Simulation summary

Crystal & Case & Functional & Remark & Bader charge of Re (at rest) [e] & Bader volume of Re (at rest) [Å³] & Magnetic moment of Re (at rest) [μB] & Distance from Re to its nearest atom (at rest) [Å] \\
\hline
single interstitial Re atom in a-Ta$_{75}$Si$_{25}$ & starting positions at the largest voids, after relaxation, mean over sites & r2SCAN & a learned potential made the glass & -1.37 & 19.8 & 0 & 2.40 \\